Computed values

DFT-r2SCAN predicts that Sr3CaPd8 (space group R3m) has an average Bader volume of Sr of 17.7 Å3, an average Bader volume of Ca of 13.9 Å3 and an average Bader volume of Pd of 21.4 Å3.